Si dangling bond (backed by three N) after S addition, near the SiO2/Si3N4 interface, d_int = 6.8 Å (in a-Si3N4, from interface #1)
functional: HISS
remark: one site in one model; a metastable level in HSE06; the glass itself may hold the carrier; a lower structure may be missing; the passivant also bonds to other atoms; its rebonding leaves an atom further out short of a bond; the same calculation in HSE06 missed its lab check
transition level above valence band of amorphous Si3N4 (+2/+1): 0.12 eV